Calculated properties

1. La2Au2AlInGa4 in Pmm2: r2SCAN meta-GGA bulk modulus B_0 87 GPa
2. InHgBr4 in P-1: r2SCAN+rVV10 hole effective mass m_h* harmonically averaged over directions 1.184 m_e